Compound; Symmetry; System; Method; Remark; Result
Cu2Mg2Ca3As4; P-3m1; using the Sr3Mg2Cu2As4 cell parameters; GGA-PBEsol; -; lowest optical phonon at the zone centre (negative if imaginary) 52.05 cm⁻¹
MoMgSrBaO6; F-43m; external pressure of 15 GPa; r²SCAN; without LO-TO splitting; highest zone-center phonon frequency 888 cm⁻¹
Al2GaAsSb2; P3m1; -; GGA-PBEsol; -; bulk modulus 57 GPa
Sc3ZnC; Pm-3m; -; HSE; -; calculated band gap 0.00 eV
Cd3MgGe2O8; R-3m; -; r²SCAN; -; "density 6.310 g/cm³; mean distance to the nearest neighbour 1.913 Å; lattice constant a 6.097 Å; lattice constant c 15.57 Å; mean distance from the Ge site to its 4 nearest neighbours 1.784 Å"
ZnBeSe2; P-4m2; -; r²SCAN; -; "density 4.855 g/cm³; mean distance to the nearest neighbour 2.308 Å; mean distance from Zn to its 4 nearest neighbours 2.428 Å; mean distance from Be to its 4 nearest neighbours 2.269 Å"
Sr2TiAlO6; Fm-3m; -; rMS-RPBEl; -; volume 11.8 Å³ per atom
RhFeSi2; P4/mmm; -; r²SCAN; -; volume 11.8 Å³ per atom